Calculated properties

r2SCAN predicts that a (112) slab of tetragonal Ta5Ge3 (space group I4/mcm, tetragonal) has a work function of 3.92 eV.
HSE06 predicts that orthorhombic CuTaS3 (space group Pnma, orthorhombic) (temperature: 300) has a c-axis κ_l at T = 300 K obtained by solving the BTE at the HSE06 level of 3.61 W m⁻¹ K⁻¹.
r2SCAN gives a (102) slab of tetragonal Pd2NbAl (space group P4/mmm, tetragonal) a work function of 4.80 eV.
BSE on r²SCAN gives rhombohedral K4BeP2 (space group R-3m, rhombohedral) a linear dichroism at the Be 1s absorption edge of 14.69 Mb and a redshift of the first beryllium K-edge peak from the conduction band onset by the Bethe-Salpeter equation of 1.2 eV.
r²SCAN with independent particles and HSE06's gap predicts that CaFe2O4-type SrY2O4 has an Abbe coefficient of 45.2, a polarization anisotropy of the absorption onset of 0.18 eV, an ε_∞ (IPA) of 3.63, a theoretical maximum solar cell efficiency for a film 500 nm thick of 0.0 % and an optical absorption coefficient α at 589 nm of 0.00 per μm.
r2SCAN predicts that tetragonal NaCuGe (space group I4/mmm, tetragonal) has a bulk elastic modulus of 43 GPa.
PBE0 gives monoclinic SrZnB2O5 (space group C2, monoclinic) a magnetic moment per atom of 0.00 μB per atom.
Meep, on r²SCAN with the gap of HSE06 gives tetragonal Sr2NiIrO6 (space group I4/m, tetragonal) a wire-grid polarisation extinction ratio for 248 nm light of 8.0 dB and a WGP transmission T (λ = 248 nm) of 56 %.